Simulation summary

B substituting for Si at the tetragonal MoSi2(110)/N-terminated WC-type TaN(0001) coincidence interface (one solute atom per 0.71 nm², matched at 4:9 surface cells, rotated by 0.1°, TaN strained by 2.8% and 2.5%) was studied in RPBE (remark: the same calculation in r2SCAN missed its lab check; an idealized interface, with no sites tried inside the TaN; the fracture surfaces are metastable), where its solute-induced change in the work of separation per solute atom in the Rice-Wang model, solute on the MoSi2 side after fracture (negative = embrittling) equals -0.22 eV.
Within RPBE, Cu replacing Sc at the coincidence interface between Al3Sc(111) and Ru(0001) (one solute atom per 0.87 nm², matched at 3:13 surface cells, rotated by 16.1°, Ru strained by 2.7% and 2.7%) (remark: the same calculation in r2SCAN missed its lab check; an idealized interface, with no sites tried inside the Ru; the conductor would break within itself first) is found to have a Rice-Wang strengthening energy per solute atom (positive = strengthening, negative = embrittling), solute remaining on the Ru surface of 1.75 eV.
molybdenum at the Σ5 (001) twist grain boundary in face-centered cubic iridium (one solute atom per 0.74 nm²) was studied in RPBE (remark: only its sign in r2SCAN was checked against measurements), where its free-surface minus interface segregation energy per solute atom (Rice-Wang, negative = embrittling), with the most stable site on either fracture surface equals -0.12 eV.
Within PBEsol, Ag substitution for Ti at the (113) TB of C54 TiSi2 (one solute atom per 0.72 nm², with a the shortest axis and c the longest) (remark: not checked against measurements; may depend strongly on the coverage; the fracture surfaces are metastable) is found to have a free-surface minus interface segregation energy per solute atom (Rice-Wang, negative = embrittling), with the solute at its as-cleaved surface site of -0.52 eV.
Within PBEsol, Ru substitution for Ni at the (111) TB in MnP-type NiSi (one solute atom per 1.14 nm²) (remark: not checked against measurements; the cut leaves faces that lie above the crystal's plain ones) is found to have a free-surface minus interface segregation energy per solute atom (Rice-Wang, negative = embrittling), with the most stable site on either fracture surface of 0.29 eV.
W at the Cu(111)/C-terminated 3C-SiC(-1-1-1) coincidence interface (one solute atom per 0.72 nm², matched at 13:9 surface cells, rotated by 13.9°, SiC strained by -1.4% and -1.4%) was studied in PBEsol (remark: the same calculation in r2SCAN missed its lab check; an idealized interface, with no sites tried inside the SiC; includes a transfer of charge that parted faces wouldn't have), where its solute-induced change in the work of separation per solute atom in the Rice-Wang model, solute on the SiC side after fracture (negative = embrittling) equals -1.37 eV.
Co at the coincidence interface of Mo(110) with N-terminated WC-type TaN(0001) (one solute atom per 1.05 nm², matched at 15:14 surface cells, rotated by 0.4°, TaN strained by 1.4% and -0.7%) was studied in RPBE (remark: the same calculation in r2SCAN missed its lab check; an idealized interface, with no sites tried inside the TaN; the fracture surfaces are metastable), where its solute-induced change in the work of separation per solute atom in the Rice-Wang model, solute on the TaN side after fracture (negative = embrittling) equals -0.25 eV.
Within RPBE, Br at the Σ3 (111)[1-10] symmetric tilt grain boundary in fcc Cu (one solute atom per 0.66 nm²) (remark: only its sign in r2SCAN was checked against measurements) is found to have a free-surface minus interface segregation energy per solute atom (Rice-Wang, negative = embrittling), with the solute at its as-cleaved surface site of -3.14 eV.
Within r2SCAN, Sn substituting for Al at the Σ5 (310)[001] symmetric tilt grain boundary in RhAl with the CsCl structure (one solute atom per 0.84 nm²) (remark: not checked against measurements) is found to have a free-surface minus interface segregation energy per solute atom (Rice-Wang, negative = embrittling), with the most stable site on either fracture surface of -0.78 eV, a work of separation with solute minus that without, per area (solute at the most stable site of either fracture surface) of -0.15 J/m^2 and a solute segregation energy to the free surface of RhAl, substitutional bulk reference, most favourable site on either fracture surface (negative favours segregation) of -2.38 eV.
Within PBEsol, Mg at the Ru(0001)/N-terminated wurtzite AlN(000-1) coincidence interface (one solute atom per 0.76 nm², matched at 4:3 surface cells, rotated by 30°, AlN strained by 0.5% and 0.5%) (remark: the same calculation in r2SCAN missed its lab check; an idealized interface, with no sites tried inside the AlN; includes a transfer of charge that parted faces wouldn't have) is found to have a solute-induced change in the work of separation per solute atom in the Rice-Wang model, solute on the AlN side after fracture (negative = embrittling) of -3.12 eV.
Nb at the coincidence interface of Rh(111) with Al-terminated α-Al2O3(0001) (one solute atom per 0.75 nm², matched at 3:1 surface cells, rotated by 30°, Al2O3 strained by -2.2% and -2.2%) was studied in RPBE (remark: the same calculation in r2SCAN missed its lab check; an idealized interface, with no sites tried inside the Al2O3; the cell's two interfaces act on each other across the thin layer; a lower structure may exist), where its Rice-Wang strengthening energy per solute atom (positive = strengthening, negative = embrittling), solute remaining on the Rh surface equals -0.08 eV.
Within PBEsol, Ru at the fcc Rh Σ7 (321)[-111] symmetric tilt GB (one solute atom per 0.81 nm²) (remark: only its sign in r2SCAN was checked against measurements) is found to have a free-surface minus interface segregation energy per solute atom (Rice-Wang, negative = embrittling), with the solute at its as-cleaved surface site of 0.56 eV.
NiAl (CsCl prototype), Σ3 (111)[1-10] symmetric tilt grain boundary, Ta on Al site (one solute atom per 0.57 nm²) was studied in RPBE (remark: not checked against measurements; the fracture surfaces are metastable), where its free-surface minus interface segregation energy per solute atom (Rice-Wang, negative = embrittling), with the solute at its as-cleaved surface site equals 1.19 eV.
Within RPBE, Ru substituting for Si at the (114)[1-10] symmetric tilt grain boundary in C11b WSi2 (one solute atom per 0.82 nm²) (remark: not checked against measurements; the fracture surfaces are metastable) is found to have a free-surface minus interface segregation energy per solute atom (Rice-Wang, negative = embrittling), with the solute at its as-cleaved surface site of 1.29 eV.
Within PBEsol, zirconium at the coincidence-lattice interface between Mo(110) and bcc Ta(110) (one solute atom per 0.63 nm², matched at 9:8 surface cells, rotated by 19.5°, Ta strained by 1.1% and 1.1%) (remark: the same calculation in r2SCAN missed its lab check; an idealized interface, with no sites tried inside the Ta; an atom of the conductor has entered the other material) is found to have a Rice-Wang strengthening energy per solute atom (positive = strengthening, negative = embrittling), solute remaining on the Mo surface of -1.08 eV.
As substituting for Si at the coincidence interface of Pnma NiSi(010) with two sheets of graphene (one solute atom per 1.13 nm², matched at 4:21 surface cells, rotated by 12.6°, graphene strained by 2.4% and 1%) was studied in r²SCAN+rVV10 (remark: the same calculation in r2SCAN missed its lab check; an idealized interface, with no sites tried inside the graphene), where its solute-induced change in the work of separation per solute atom in the Rice-Wang model, solute on the NiSi side after fracture (negative = embrittling) equals 0.00 eV and its W_sep(segregated) − W_sep(clean) per unit area, solute on the NiSi fracture surface equals 0.00 J/m^2.
Ti at the coincidence interface of Cu(111) with two sheets of graphene (one solute atom per 0.66 nm², matched at 12:13 surface cells, rotated by 16.1°, graphene strained by -1.5% and -1.5%) was studied in RPBE+D4 (remark: the same calculation in r2SCAN missed its lab check; an idealized interface, with no sites tried inside the graphene; its dispersion energy is unsure; its electronic state is unsure), where its Rice-Wang strengthening energy per solute atom (positive = strengthening, negative = embrittling), solute remaining on the Cu surface equals 0.10 eV.
the C54 TiSi2(001)/TaN(0001) (WC type, Ta-terminated) coincidence interface with Al at a substitutional Si site (one solute atom per 1.38 nm², matched at 7:19 surface cells, rotated by 4.2°, TaN strained by -1.2% and -1.8%, with a the shortest axis and c the longest) was studied in RPBE (remark: the same calculation in r2SCAN missed its lab check; an idealized interface, with no sites tried inside the TaN; the conductor would break within itself first), where its solute-induced change in the work of separation per solute atom in the Rice-Wang model, solute on the TiSi2 side after fracture (negative = embrittling) equals -0.44 eV.
Within RPBE, S at the Σ11 (113)[1-10] symmetric tilt grain boundary of fcc Au (one solute atom per 0.71 nm²) (remark: only its sign in r2SCAN was checked against measurements) is found to have a free-surface minus interface segregation energy per solute atom (Rice-Wang, negative = embrittling), with the most stable site on either fracture surface of -1.53 eV.
ruthenium substituted on a Ti site at the CSL interface between C54-type TiSi2(001) and Si-terminated 3C-SiC(111) (one solute atom per 0.59 nm², matched at 3:7 surface cells, rotated by 10.7°, SiC strained by 1.6% and 1%, with a the shortest axis and c the longest) was studied in RPBE (remark: the same calculation in r2SCAN missed its lab check; an idealized interface, with no sites tried inside the SiC), where its solute-induced change in the work of separation per solute atom in the Rice-Wang model, solute on the TiSi2 side after fracture (negative = embrittling) equals 0.32 eV.
C11b MoSi2 with Al substituted on Si sites at the (114)[1-10] symmetric tilt grain boundary (one solute atom per 0.81 nm²) was studied in r2SCAN (remark: not checked against measurements; the host has moments that may be an artifact; the fracture surfaces are metastable), where its free-surface minus interface segregation energy per solute atom (Rice-Wang, negative = embrittling), with the most stable site on either fracture surface equals -0.02 eV, its work of separation with solute minus that without, per area (solute at the most stable site of either fracture surface) equals 0.00 J/m^2 and its solute segregation energy to the free surface of MoSi2, substitutional bulk reference, most favourable site on either fracture surface (negative favours segregation) equals -0.06 eV.
P at a Mo site of the coincidence interface joining the (110) face of tetragonal MoSi2 to the (0001) face of β-Si3N4 (one solute atom per 0.53 nm², matched at 3:1 surface cells, rotated by 29.9°, Si3N4 strained by 3.1% and 2.8%) was studied in PBEsol (remark: the same calculation in r2SCAN missed its lab check; an idealized interface, with no sites tried inside the Si3N4; the fracture surfaces are metastable; holds only for this coverage, as the guest rebuilds the face; includes a transfer of charge that parted faces wouldn't have), where its solute-induced change in the work of separation per solute atom in the Rice-Wang model, solute on the Si3N4 side after fracture (negative = embrittling) equals 0.11 eV.
Within r2SCAN, Ru substituting for Al at the coincidence interface of Al3Sc(111) with N-terminated WC-type TaN(0001) (one solute atom per 0.87 nm², matched at 1:4 surface cells, rotated by 0°, TaN strained by -1.6% and -1.6%) (remark: this method missed its lab check; an idealized interface, with no sites tried inside the TaN; the conductor would break within itself first; the fracture surfaces are metastable) is found to have a solute-induced change in the work of separation per solute atom in the Rice-Wang model, solute on the Al3Sc side after fracture (negative = embrittling) of 0.64 eV and a W_sep(segregated) − W_sep(clean) per unit area, solute on the Al3Sc fracture surface of 0.12 J/m^2.
Mn occupying Al sites at the coincidence-lattice interface of RuAl(110) against Si-terminated SiC(111) of the 3C polytype (one solute atom per 1.64 nm², matched at 13:20 surface cells, rotated by 16.1°, SiC strained by 0.8% and -1.3%) was studied in PBEsol (remark: the same calculation in r2SCAN missed its lab check; an idealized interface, with no sites tried inside the SiC), where its solute-induced change in the work of separation per solute atom in the Rice-Wang model, solute on the RuAl side after fracture (negative = embrittling) equals -0.06 eV.